DFT results

- orthorhombic Sr<sub>2</sub>Ca<sub>2</sub>SiGe [Pmn2<sub>1</sub>, no. 31], (100)-oriented surface, 7.4 Å film: LDA (remark: doubtful: it includes the strain energy of another functional's geometry) E<sub>surf</sub> 0.88 J/m^2
- beta-NbNO, (001)-oriented surface, 7.6 Å film: PBEsol ionization energy 6.88 eV
- monoclinic YCl<sub>3</sub> (yttrium chloride) [C2/m, no. 12], 2D sheet, 1 layer: HSE06@PBE conduction band minimum below the vacuum level 2.72 eV
- orthorhombic RbKAl<sub>2</sub>F<sub>8</sub> [Cmmm, no. 65], neutral fluorine self-interstitial, 24-atom cell: r²SCAN+rVV10 total spin moment per cell 1 μ_B, max. atomic spin moment m<sub>s</sub> 0.586 μ_B
- orthorhombic RhCoAs [Pnma, no. 62], (010)-oriented surface, 7.6 Å film: PBE work function 4.77 eV
- Hf<sub>3</sub>SnSe<sub>2</sub>S<sub>6</sub>, neutral vacant sulfur site (next to 2 Hf and 1 Sn) in a sheet, 36-atom cell, from the pure elements: RPBE (remark: doubtful: it includes the strain energy of another functional's geometry) energy of formation 1.12 eV
- orthorhombic ZnAuGe<sub>2</sub> [Pmn2<sub>1</sub>, no. 31], (100)-oriented surface, 8.0 Å film: PBE DOS within ~0.2 eV of E<sub>F</sub> 0.338 states/eV per atom
- cubic Mn (manganese) [Fm-3m, no. 225], (001)-oriented surface, 7.0 Å film: PBE (remark: doubtful) DOS within ~0.2 eV of E<sub>F</sub> 1.918 states/eV per atom